Q: What does r2SCAN+rVV10 give for one HCl molecule in hydrogenated amorphous silicon carbon nitride (SiCN:H) with 39 at.% H (model composition Si<sub>36</sub>N<sub>22</sub>C<sub>28</sub>H<sub>54</sub>) (bottleneck in one amorphous cell, ringed by 13 Si, 10 C and 3 N atoms, centred 1.73 Å from the closest atom of the unperturbed matrix, shortest contact d(H–H) = 1.98 Å, at the TS) (remark: the glass is a bond-switching model; for the intact gas, which may also react with the glass)?
A: The total Bader charge of the molecule is -0.02 e, the bond distance within the molecule is 1.286 angstrom, the largest single-atom displacement of the glass network is 1.35 angstrom and the glass strain energy is 0.47 eV.

Q: What does r2SCAN+rVV10 give for a suspended 4-cation-layer-thick TiO<sub>2</sub> membrane cut parallel to the (101) plane of anatase (I41/amd) (without adsorbed species) (remark: not checked against measurements)?
A: The mean bond length in cation plane 1 from each surface, averaged over both sides is 1.917 angstrom and the mean bond length in cation plane 2 from each surface, averaged over both sides is 1.942 angstrom.

Q: What does r²SCAN give for interstitial H in amorphous In-Ga-Zn oxide (In:Ga:Zn = 3:1:1) (charge -1, as a hydroxyl whose O is bonded to Zn at 2.07 Å, Zn at 2.24 Å, In at 2.27 Å, with the next O 1.79 Å from H) (remark: a learned potential made the glass; this method's wavenumbers just missed their lab check)?
A: The harmonic vibrational frequency of the O-H stretch is 3381 cm^-1, the d_O-H is 0.982 angstrom and the q<sub>Bader</sub>(H) is 0.58 e.

Task: estimate the r²SCAN result for an extra Cu atom in amorphous MgAl2O4 (charge +1, mean over cells) (remark: a learned potential made the glass).
Answer: Q<sub>Bader</sub>(Cu) at the saddle point of the migration path 0.59 e, net spin moment at the migration saddle point 0 μ_B, nearest-neighbour distance of Cu at the migration saddle point 1.85 angstrom and glass strain energy at the top of the migration barrier 2.30 eV

Q: What does PBEsol give for oxygen at the coincidence-site-lattice interface between ruthenium (0001) and titanium (0001) (one solute atom per 1.01 nm², with Ti strained 2.2% and 2.2% to fit a 16:13 surface-cell match at 13.9° rotation) (remark: not checked against measurements; an idealized interface, with no sites tried inside the Ti; a lower structure may exist)?
A: The impurity segregation energy at the preferred site with respect to an interstitial position in bulk Ru (negative = exothermic) is -6.01 eV.

Q: What does ωB97M-V//ωB97X-D3(BJ) give for gaseous SiH2(iPr) (name: dihydrido(isopropyl)silicon)?
A: The Si(3p) character of the hole left by vertical ionisation is 76 %, the Si(3s) character of the hole left by vertical ionisation is 9 %, the H(1s) character of the hole left by vertical ionisation is 8 %, the C(2p) character of the hole left by vertical ionisation is 5 % and the rms radius of the hole orbital for vertical ionization is 1.6 angstrom.

Task: estimate the PBE0-D3(BJ)//ωB97X-D3(BJ) result for the abstraction SiH<sub>2</sub>Cl<sub>2</sub>(g) + O(g) → SiHCl<sub>2</sub>(g) + OH(g).
Answer: molar reaction enthalpy Δ<sub>r</sub>H at T = 298 K -59.2 kJ mol⁻¹

Q: What does rev-vdW-DF2//r2SCAN+rVV10 give for the reaction Ru(dmbd)(CO)3 → Ru(dmbd)(CO)2* + CO* (dissociative adsorption; dmbd = 2,3-dimethylbutadiene) on uncovered Pt(111) surface (cell cross-section 1.07 nm² parallel to the surface) (remark: not checked against measurements; its electronic state is in doubt)?
A: The adsorption energy of the reactant before it reacts (negative values mean binding) is -2.40 eV, the reaction energy with the separated reactants as the zero of energy, to the product is -2.99 eV and the reaction energy at the most stable site found, from separated reactants to product is -3.63 eV.

Q: What does r2SCAN + SOC give for PtAg<sub>3</sub> (space group #221) (remark: not checked against measurements)?
A: The Drude plasma frequency squared, (ħω_p,D)² is 45.0 eV².

Task: estimate the DD-PBE0 on r2SCAN+rVV10 geometries result for a (001) rs-MgO/rs-CaO SL (alternating 2 and 2 cation layers, stress-free, space group P4/nmm) (remark: not checked against measurements).
Answer: theoretical electronic band gap 6.66 eV

Task: estimate the RPBE//r2SCAN+rVV10 result for the etch step HCl(g) → Cl (on 2 Hf) + H (on 1 O) (HCl splitting its H-Cl bond, starting over Hf and O) on HfO<sub>2</sub>(001) (monoclinic phase, bare surface) (simulation cell with a 1.06 nm² cross-section parallel to the surface) (remark: not checked against measurements; other bonds change too; the surface is metastable, as it has a lower form).
Answer: energy change for the same dissociation on going from isolated reactants to the most stable product identified (whose bonding need not match the equation) -2.05 eV

Task: estimate the HSE06 ΔSCF on r2SCAN geometries result for the (Zn<sub>Si</sub>–C<sub>Si</sub>) defect complex in Si (charge -2, atom: Zn with 1 C at 2.17 Å and 3 Si at 2.41 to 2.42 Å, part of the defect) (remark: such values missed their lab check, which had only other elements; one k-point can split like atoms by about 0.3 eV).
Answer: Zn 2p core-level binding energy shift relative to substitutional Zn on the Si site in charge state -2 0.17 eV

Task: estimate the PBE0-D3(BJ)//ωB97X-D3(BJ) result for the gas-phase dissociative ionization e⁻ + Ta(CH2Ph)Cl4 → Ta(CH2Ph)Cl3⁺ + Cl + 2 e⁻ (remark: not checked against measurements).
Answer: reaction threshold energy from thermochemistry at 0 K 10.04 eV

Task: estimate the ωB97M-V//ωB97X-D3(BJ) result for gaseous Mn(iPr-amd) (name: (N,N'-diisopropylacetamidinato)manganese) (remark: the quintet is spin-contaminated, so the true gap may differ much).
Answer: electronic energy difference E(quintet) − E(septet) 0.29 eV

Task: estimate the rev-vdW-DF2//r2SCAN+rVV10 result for the reaction GeH4(g) + H* → GeH3* + H2(g) (exchange with a surface group; the molecule's Ge atom gives one of its own H atoms to the leaving group, and takes the surface's) at a surface Ge atom next to Si on H-passivated Si(001)-(2×1) (cell cross-section 2.36 nm² parallel to the surface) (remark: not checked against measurements).
Answer: adsorption energy of the reactant before it reacts (negative values mean binding) -0.19 eV, reaction energy after desorption of the gaseous product, relative to the separated reactants -0.48 eV, ΔE<sub>rxn</sub> from the separated reactants to the adsorbed products, prior to desorption -0.51 eV and energy of desorption of the gaseous product 0.03 eV

Q: What does rev-vdW-DF2 give for solid Rh(nbd)(C5H5) (molecular lattice, sp. gr. C2/c, primitive-cell Z = 8, hypothetical packing borrowed from the Co congener, ordered version of a disordered structure)?
A: The density is 1.868 g/cm3 and the lattice constant along the unique axis is 5.773 angstrom.